{"formula": "H-covered Si(001)-2×1", "case": "reaction SiH3(g) + H* → SiH4(g) (abstraction by a radical) at a surface Si atom, 2.36 nm² cell", "xc": "ωB97M-V//r²SCAN+rVV10 with a CCSD(T) cluster correction", "remark": "not checked against measurements", "adsorption energy before reaction (negative if bound) [eV]": -0.26, "reaction energy (from the separated reactants to the separated products) [eV]": -0.47, "reaction energy (from the separated reactants to the adsorbed products, before desorption) [eV]": -0.74, "desorption energy of the gaseous product [eV]": 0.28}